Computed values

## La12H(NH)(NH2)3As10 in P1
r2SCAN+D4 results
density: 5.59 g/cm³
energy above competing phases: 27 meV/atom

## charge-disproportionated CaFeO3
HSE results
net magnetic moment: 0.80 μB per atom

## Ti3TaNbC4N in Cm
r²SCAN results
bulk modulus: 290 GPa

## O5 Os1 Tl2 in P63/m, #176
GGA-PBEsol results
formation energy: -0.95 eV per atom

## Dy1 K3 O6 Sc2 in P63/mcm, #193, (0001) slab
r²SCAN results
remark: 4f levels left out
semilocal ionisation energy: 1.03 eV
semilocal electron affinity: -3.34 eV

## Al1 F19 H20 Mg3 O21 Zn16 in P1, #1
derived from HSE06, and from the study of self-trapping (r2SCAN, with the carrier's self-interaction removed), with any spin-orbit correction results
theoretical band gap, with any spin-orbit shift, less the depth of the self-trapped hole's level: 2.31 eV

## Al6 O48 Se1 Si16 Tc1 in P1, #1
r2SCAN+rVV10 results
shear modulus: 36 GPa
Young's modulus: 90 GPa

## La4 S4 Se4 Th1 in I-4, #82
r2SCAN+rVV10 results
net magnetic moment: 0.00 μB per atom

## Cd1 P2 S2 Ta3 in P63/mmc, #194
r²SCAN results
net magnetic moment: 0.00 μB per atom

## Al7 Co1 Nb4 in P-3m1, #164
r²SCAN results
bulk modulus: 160 GPa

## Li1 Mo2 N3 in P6322, #182
r²SCAN results
density: 6.95 g/cm³
energy above competing phases: -130 meV/atom
cohesive energy: 5.33 eV/atom

## Os2 Si1 Zr1 in Fm-3m, #225
r²SCAN results
density: 13.79 g/cm³
energy above competing phases: 236 meV/atom
cohesive energy: 7.10 eV/atom

## Al1 Ba1 K1 Te3 in Pnma, #62
r2SCAN+rVV10 results
density: 4.46 g/cm³
energy above competing phases: 18 meV/atom
cohesive energy: 3.72 eV/atom

## CdAlBS4 in I-4, (102) surface
r2SCAN+rVV10 results
surface energy: 0.68 J/m²

## N8 Nd4 Sm1 Ta2 Tb1 in C2, #5
r²SCAN results
remark: 4f levels left out
theoretical band gap: 0.00 eV

## Lu3TaO7 in P-1
r²SCAN results
net magnetic moment: 0.00 μB per atom

## Os2 Ta1 Zr1 in Fm-3m, #225, (211) slab
r2SCAN+rVV10 results
surface energy: 2.70 J/m²

## Cs4NbAlSb4 in I222
r2SCAN+rVV10 results
formation energy: -0.52 eV per atom

## As8 Ir8 Se5 Te3 in R3, #146
r2SCAN+rVV10, harmonic results
lowest optical phonon at Γ (negative if imaginary) by r2SCAN: 112 cm⁻¹
highest phonon at Γ without the LO shift by r2SCAN: 281 cm⁻¹
lowest phonon among the waves that double the cell (negative if imaginary) by r2SCAN: 73 cm⁻¹
most imaginary phonon (negative, or 0 if there is none) by r2SCAN: 0 cm⁻¹
top of the phonon spectrum by r2SCAN: 282 cm⁻¹
mean phonon frequency by r2SCAN: 193 cm⁻¹

## Ge4 Mn4 W1 in I4/m, #87
r²SCAN results
density: 7.84 g/cm³
energy above competing phases: 192 meV/atom
cohesive energy: 3.99 eV/atom
states at Fermi level: 0.64 per eV per atom

## Ba1 C1 N1 Nb1 in P4/nmm, #129
r²SCAN results
formation energy: -0.58 eV per atom

## As4 K1 La1 Ni4 in P4/mmm, #123
r²SCAN results
formation energy: -0.65 eV per atom

## Al2 Ge2 Te5 in P-3m1, #164, (0001) slab
r2SCAN+D4 results
ionization potential: 4.27 eV

## In1 Os3 Sc4 in Cmmm, #65, (130) slab
r²SCAN results
surface energy: 1.92 J/m²